Computed values

| Formula | Case | Functional | Remark | Result |
|---|---|---|---|---|
| F occupying the oxygen site in amorphous 1:1:4 In-Ga-Zn oxide | on a fourfold-coordinated O site with Zn (1.91, 1.95, 1.96 Å) and In (2.18 Å) neighbors in the pristine host | HSE06 hybrid DFT | a learned potential made the glass; not checked against measurements; one site in one model; includes a lasting rearrangement of the glass | transition level below conduction band (+1/-1) -1.03 eV |
| (101) surface of α-cristobalite SiO₂ with a single-silanol density of 4.9 nm⁻² | O atom (in C3H11HfO6Ti; bonded to H and Hf; one of 2 alike) of the adsorbed product of the step Hf-O-H* + Ti(OMe)4 → Hf-O-Ti(OMe)3* + MeOH (earlier: HfCl4 binds at O-H and loses Cl as HCl, then H2O replaces the grafted group's Cl with OH, releasing HCl (three times)), areal coverage of 0.61 per square nanometer | PBEsol ΔSCF on r2SCAN+rVV10 geometries | not checked against measurements; the product may have lower forms | core-level O 1s binding-energy shift (relative to O bonded to 2 H in gaseous H2O) -2.46 eV |
| W(110) (clean surface) | reaction Hf(NMe2)4 → C8H23HfN4* + H* (by C-H scission; Hf(NMe2)4 = tetrakis(dimethylamido)hafnium) at a full inhibitor layer of chlorotrimethylsilane (bound by SiMe3Cl → SiC3H9* + Cl*; 2.0 per nm²), less one molecule per cell,, in-plane cell area 1.48 nm², pressure of the gas 10 Pa | transition-state theory on r2SCAN+rVV10 | not checked against measurements; an unconfirmed saddle; the inhibitors move aside, over an unknown barrier; with estimated vibrations | Arrhenius activation energy of the reaction from the adsorbed state (250 °C) 0.40 eV; log10 of the prefactor of the reaction from the adsorbed state in s⁻¹ (250 °C) 13.1; log10 of the rate constant of the reaction from the adsorbed state in s⁻¹ (250 °C) 9.3; log10 of the reverse rate constant in s⁻¹ (250 °C) 4.8; log10 of the reaction probability per collision (250 °C) 0.0 |
| heavily doped InGaZnO₄ (R3m) in which 3.1×10²¹ tin atoms per cm³ replace 25% of the indium atoms | periodically doped crystal, Ga and Zn segregated by layer, neutral dopants, cell held at the pristine r2SCAN size and shape, no spin-orbit interaction | TASK on r2SCAN geometries | the same calculation in HSE06 missed its lab check | theoretical change in the band gap on doping (between the host-like band edges) -0.390 eV |